Simulation summary

Q: What does rev-vdW-DF2//r²SCAN+rVV10 give for the reaction Al* + 3 F* + en(g) → Al vacancy + AlF3(en)(g) (en = ethylenediamine) at a top Al atom (originally bonded to 5 F) on fivefold-coordinated site on the α-AlF₃ (011̄2) surface (1.92 nm^2 surface supercell) (remark: not checked against measurements)?
A: The overall reaction energy per removed atom is 2.81 eV.

Q: What does rev-vdW-DF2 give for the reaction Co(iPr-amd)2* + H* → Co(iPr-amd)* + HiPr-amd* on Si-terminated CoSi2(111) (HiPr-amd: N,N'-diisopropylacetamidine, iPr-amd: N,N'-diisopropylacetamidinate) (remark: this method missed its lab check; the path may rise further; the barrier may be far too high, as the path may not begin at the reactant's lowest pose; only an estimate, as no saddle converged)?
A: The E_act vs. separately adsorbed reactants is 1.34 eV.

Task: estimate the r²SCAN-D4//ωB97X-D3(BJ) result for the gas-phase dissociation BMe2Br → BMeBr + CH3 (remark: not checked against measurements).
Answer: D_0 4.12 eV

Q: What does rev-vdW-DF2 give for Bi at the coincidence interface of Cu(111) with two sheets of graphene (one solute atom per 0.66 nm², matched at 12:13 surface cells, rotated by 16.1°, graphene strained by -1.5% and -1.5%) (remark: the same calculation in r2SCAN missed its lab check; an idealized interface, with no sites tried inside the graphene)?
A: The Rice-Wang change in cleavage work per impurity atom (negative when embrittling), impurity left on the Cu side of the cleaved interface is -0.49 eV.